r²SCAN gives Ba₂NiH₄ (C2/c) a splitting of the top two valence bands of 0.00 eV.
r²SCAN predicts that NdP₃O₉ (C222₁) has a splitting of the top two valence bands of 0.00 eV.
r²SCAN gives BaCeAcN₃ (P2₁/m) a splitting of the top two valence bands of 0.22 eV.
r2SCAN+rVV10 gives KAuSe₂ (P4/mbm) a splitting of the top two valence bands of 0.42 eV.
r2SCAN+rVV10 gives C13H12BrCl2NO5 (P-1) a splitting of the top two valence bands of 0.00 eV.
r²SCAN predicts that alpha-quartz-type AlPO₄ has a splitting of the top two valence bands of 0.00 eV.
r2SCAN+rVV10 predicts that NbI₅ (P1̄) has a splitting of the top two valence bands of 0.01 eV.
r²SCAN predicts that Mg3Ta6O11 (P-3m1) has a splitting of the top two valence bands of 0.00 eV.